DFT results

formula  system  functional  remark  result
amorphous InZnO_x (In/Zn = 2/1)  In atom (bonded to 5 O at 2.06 to 2.30 Å), defect-free, quenched sample 8  HSE06 on r2SCAN geometries  such values missed their lab check, which had only other elements; a learned potential made the glass  quadrupole coupling C_Q of ¹¹⁵In -139 MHz
unmodified silver (111)  ordered monolayer of the carboxylic acid C12H22O2 (R-COOH → RCOO* + ½ H2, R = undec-10-enyl)  r2SCAN+rVV10 on rev-vdW-DF2 geometries  this kind of calculation missed its lab check  packing density with the lowest energy per molecule (out of 3.97, 4.63 and 5.56) 5.56 molecules/nm²
HCHO coadsorbed with acac on Ir(111) (acac preadsorbed at 3.1 nm⁻²)  1.61 nm² cell, acac: acetylacetonate  rev-vdW-DF2  the layer rearranges into a higher form than its reference, and a lower one may exist; the layer has a lower arrangement that the search missed; the search may have missed a lower arrangement of the layer  net Bader charge on the adsorbate -0.55 e; work function change on adsorption -0.08 eV; highest harmonic wavenumber of the adsorbate 2971 cm-1
antipolar orthorhombic (Pbca) ZrO2  clamped to the polar phase's (011) plane at +1% biaxial strain, in its own lowest orientation  DFT-PBEsol  not checked against measurements  shortest edge of the pseudocubic cell 5.023 Å; middle edge of the pseudocubic cell 5.081 Å; longest edge of the pseudocubic cell 5.309 Å
Ti3AlC–monoclinic HfO2–Ti3AlC junction with all three layers (001)-oriented  Hf atom (bonded to 1 H at 2.01 Å and 5 O at 2.04 to 2.37 Å; bonded to the added H; 2.9 Å into the monoclinic HfO2(001) from the electrode's outer plane) at H on O's site (1.6 Å into the monoclinic HfO2(001) from the electrode's outer plane) in a stack  PBEsol ΔSCF on r2SCAN geometries  atoms' shifts narrowly missed their lab check; one small model of the interface; the stack's own moments are left out; a final state screened by an electron from the metal, up to 1 eV under the poorly screened one; the oxide's binding energies are probably too high  difference of the Hf 4f binding energy from that of gaseous HfF4 (the solid's counted from the Fermi level, and the gas's from the vacuum level) -8.91 eV
amorphous In-Ga-Zn-O (In:Ga:Zn = 5:1:6)  O atom (of those within 4 Å) whose 1s level changes most at an O vacancy (charge 0)  DFT-r2SCAN  such values missed their lab check; a learned potential made the glass; some sites may ionize in a larger cell; some sites include a lasting rearrangement of the glass  size of the quadrupole coupling C_Q of ¹⁷O (mean over the 5 sites where it's bonded to 1 In and 3 Zn) 2.70 MHz
a-SiO2 (4.1 OH/nm²)  band of the O-H stretch of hydrogen-bonded OH bonded to Si (the lower in wavenumber of 2 such; one mode per cell) at the reacting site before the step (O)2Hf(NEtMe)2* + H2O → (O)2Hf(NEtMe)(OH)* + HNEtMe (earlier: Hf(NEtMe)4 binds at O-H and loses NEtMe as HNEtMe, then the grafted group loses NEtMe as HNEtMe to another O-H), 1.5 nm² cell  DFT-PBEsol  such values missed their lab check in r2SCAN+rVV10; one small patch, and a learned potential made the glass  harmonic wavenumber 3228 cm-1
O vacancy with added 2 H near the interface of SiO2 on relaxed Si0.5Ge0.5(001)  0.0 Å into the amorphous SiO2 from interface 1  DFT-r2SCAN  one site in one model; not checked against measurements  binding energy (positive if bound) relative to 2 separate atoms of interstitial H 8.6 Å into the Si0.5Ge0.5 (Fermi level at the VBM of Si0.5Ge0.5) 2.49 eV; binding energy (positive if bound) relative to 2 separate atoms of interstitial H 8.6 Å into the Si0.5Ge0.5 (Fermi level at mid-gap of Si0.5Ge0.5) 2.61 eV; binding energy (positive if bound) relative to 2 separate atoms of interstitial H 8.6 Å into the Si0.5Ge0.5 (Fermi level at the CBM of Si0.5Ge0.5) 2.02 eV